First-principles data

- quartz (silica) in P3_221, No. 154, Nb dopant on a Si site (Nb_Si), charge -1, spin 1, about C2 symmetry, nucleus: O with 1 Si at 1.58 Å and 1 Nb at 2.02 Å, 2.02 Å from the atom with the most spin, mean of 2 alike: DFT-HSE06 ¹⁷O principal hyperfine coupling constant (smallest in magnitude) 0.94 MHz, ¹⁷O principal hyperfine coupling constant (middle by magnitude) -2.28 MHz, largest-magnitude principal value of the ¹⁷O hyperfine tensor 8.15 MHz, core contribution to the ¹⁷O Fermi contact term 3.70 MHz